DFT results

amorphous In-Zn mixed oxide with a molar In-to-Zn ratio of 1:5, In atom (neighbours O at 2.11, 2.17, 2.23 and 2.30 Å; H at 1.74 Å; nearest metal Zn at 3.05 Å; 1.74 Å from the defect) at an O vacancy holding two H (charge 0; as two H on metals; the missing O was bonded to 3 In; nearest metals In at 2.0 Å, In at 2.3 Å, In at 2.8 Å, Zn at 3.5 Å and Zn at 3.6 Å); LAK on r²SCAN geometries (remark: such values missed their lab check, which had only other elements; a learned potential made the glass); C_Q(¹¹⁵In) -326 MHz; EFG asymmetry parameter η 0.73